Relaxed structures from a DFT study of the aqueous cleavage of the Si-H bond of SiH2(NH2)-H (a cluster model of hydrogen-rich nitride or polysilazane) by OH⁻; 3 further explicit waters

They can include metastable forms and fragments. Learned potentials proposed many of the starting structures.

The reactants' complex (12 H, 1 N, 4 O and 1 Si atoms, charge -1, singlet), relaxed in B3LYP-D4 in a continuum of water:
18
pbc="F F F"
N -0.68 -1.034 -1.363
Si -2.24 -0.597 -0.754
H -2.039 0.204 0.479
O 1.394 1.213 -1.344
O 1.023 -1.964 0.803
O 0.012 1.712 2.347
O 1.951 0.506 1.087
H -0.655 -1.665 -2.165
H -0.014 -0.263 -1.511
H -2.986 -1.839 -0.433
H -3.085 0.21 -1.681
H 1.651 0.973 -0.384
H 1.444 -1.065 0.96
H 0.4 -1.783 0.062
H -0.779 1.361 1.913
H 2.849 0.703 1.39
H 0.965 2.078 -1.281
H 0.788 1.251 1.876

The products' complex (12 H, 1 N, 4 O and 1 Si atoms, charge -1, singlet), relaxed in B3LYP-D4 in a continuum of water:
18
pbc="F F F"
N 0.149 -1.449 -1.219
Si -0.546 -1.61 0.387
H 2.477 1.444 -0.561
O -0.938 0.928 -2.348
O -1.337 2.025 0.215
O -0.513 -0.233 1.202
O 1.56 0.381 2.688
H 1.156 -1.278 -1.252
H -0.058 -2.218 -1.861
H 0.167 -2.684 1.154
H -1.923 -2.127 0.111
H -1.139 1.421 -1.522
H 2.19 0.789 2.076
H -1.047 1.137 0.616
H -2.267 2.125 0.467
H 1.852 1.136 -0.256
H -0.555 0.077 -2.005
H 0.771 0.136 2.108

An intermediate (12 H, 1 N, 4 O and 1 Si atoms, charge -1, singlet), relaxed in B3LYP-D4 in a continuum of water:
18
pbc="F F F"
N 2.847 -1.267 1.657
Si 1.441 -0.086 0.291
H 0.468 -1.046 0.874
O -3.487 0.366 -1.14
O -1.402 -0.753 -2.325
O -1.896 1.769 0.263
O 0.432 0.776 -0.805
H 3.808 -0.919 1.613
H 2.879 -2.258 1.404
H 2.395 -0.586 -0.724
H 1.885 1.011 1.19
H -2.099 2.696 0.072
H -3.983 -0.239 -0.569
H -0.671 -0.284 -1.868
H -2.229 -0.375 -1.881
H -2.585 1.209 -0.292
H 2.558 -1.22 2.637
H -0.362 1.206 -0.398

An intermediate (12 H, 1 N, 4 O and 1 Si atoms, charge -1, singlet), relaxed in B3LYP-D4 in a continuum of water:
18
pbc="F F F"
N -0.877 -0.082 1.025
Si -0.944 1.338 -0.038
H -1.593 2.181 1.116
O -1.162 -2.158 -1.909
O 1.634 -0.23 2.196
O 2.323 -0.601 -0.548
O -0.144 0.25 -1.349
H 1.876 0.653 2.511
H -0.864 -1.004 0.588
H -2.071 1.643 -0.99
H 0.221 2.286 -0.15
H 1.439 -0.29 -0.878
H -0.435 -2.774 -1.741
H -0.78 -1.256 -1.709
H 0.704 -0.127 1.825
H 2.244 -0.497 0.423
H -1.544 -0.083 1.795
H -0.026 0.752 -2.169

An intermediate (12 H, 1 N, 4 O and 1 Si atoms, charge -1, singlet), relaxed in B3LYP-D4 in a continuum of water:
18
pbc="F F F"
N 0.45 0.265 -1.456
Si 1.277 0.803 0.44
H 2.65 0.485 -0.21
O -2.572 -0.166 -0.061
O -0.951 -2.476 0.073
O -0.439 1.008 0.986
O 1.086 -0.929 0.918
H 0.055 -0.679 -1.474
H -0.296 0.906 -1.735
H 1.285 2.237 -0.154
H 1.888 1.245 1.79
H -1.778 0.298 0.347
H -3.263 -0.126 0.616
H -0.176 -1.941 0.399
H -1.652 -1.797 -0.019
H -0.647 1.952 0.983
H 1.168 0.307 -2.182
H 1.916 -1.391 0.739

An intermediate (12 H, 1 N, 4 O and 1 Si atoms, charge -1, singlet), relaxed in B3LYP-D4 in a continuum of water:
18
pbc="F F F"
N 1.355 1.473 -2.192
Si 0.051 -0.07 -1.373
H -1.713 -1.29 1.662
O -1.455 1.159 2.082
O 0.679 -1.84 1.943
O 1.248 -0.139 -0.198
O -0.978 -1.337 -0.843
H 0.953 1.878 -3.042
H 2.279 1.109 -2.442
H 0.293 -0.679 -2.706
H -0.898 1.073 -1.278
H -1.574 0.171 1.919
H -2.168 1.386 2.698
H -0.316 -1.638 1.897
H 0.97 -1.441 2.778
H 1.073 -0.776 0.533
H 1.506 2.243 -1.534
H -1.305 -1.283 0.094
